Computed values

Within r²SCAN, B2PAs [I-42d] (-4.5% [110] uniaxial strain) is found to have a strain energy of 31.41 meV atom⁻¹ and a tension-positive uniaxial stress of -18.37 GPa.
Within MACE-MPA-0 (machine-learned potential), HfGe2 [Cmcm] (-2% [001] uniaxial strain) is found to have a strain energy of 4.129 meV atom⁻¹ and a tension-positive uniaxial stress of -3.758 GPa.
Y2HfTi3Ir4 [C222] (-1.6% [100] uniaxial strain) was studied in PET-OMAD-S (machine-learned potential), where its strain energy equals 2.251 meV atom⁻¹ and its tension-positive uniaxial stress equals -2.287 GPa.
In3GaP2Sb2 [C2] (+3% biaxial strain in the (100) plane, other dimensions held) was studied in GGA-PBEsol, where its strain energy equals 17.97 meV atom⁻¹ and its direction-averaged in-plane stress σ_ip (positive for tension) equals 3.212 GPa.
Within Tersoff (force field), SiGe3 [R3m] (-3% biaxial strain in the (0001) plane) is found to have a strain energy of 25.02 meV atom⁻¹ and a direction-averaged in-plane stress σ_ip (positive for tension) of -6.334 GPa.
Pt3Au6ZnHg2 [Cmm2] ((100)-plane biaxial strain: -2%) was studied in PET-OMat-S (machine-learned potential), where its strain energy equals 4.045 meV atom⁻¹ and its direction-averaged in-plane stress σ_ip (positive for tension) equals -1.923 GPa.
Ge2STe [Cm] (+0.5% biaxial strain in the (100) plane) was studied in LDA, where its strain energy equals 0.380 meV atom⁻¹ and its direction-averaged in-plane stress σ_ip (positive for tension) equals 0.551 GPa.
Within MACE-MPA-0 (machine-learned potential), VFeF6 [R-3] ((0001)-plane biaxial strain: -2%) is found to have a strain energy of 2.066 meV atom⁻¹ and a direction-averaged in-plane stress σ_ip (positive for tension) of -1.093 GPa.
Within SOGGA11, Mg2SeTe [R-3m] (+1% uniaxial strain along [1-100], other dimensions held) is found to have a strain energy of 0.646 meV atom⁻¹ and a tension-positive uniaxial stress of 1.055 GPa.
bismite (Bi2O3) ((001)-plane biaxial strain: -0.8%) was studied in r²SCAN, where its strain energy equals 0.791 meV atom⁻¹ and its direction-averaged in-plane stress σ_ip (positive for tension) equals -0.961 GPa.
Within r2SCAN+D4, CaC2-type BaO2 (-1.5% [110] uniaxial strain) is found to have a strain energy of 1.968 meV atom⁻¹ and a tension-positive uniaxial stress of -2.320 GPa.
Within MACE-MPA-0 (machine-learned potential), D022 VPt3 (+3% equibiaxial strain in (100), other strain components zero) is found to have a strain energy of 42.37 meV atom⁻¹ and a direction-averaged in-plane stress σ_ip (positive for tension) of 13.72 GPa.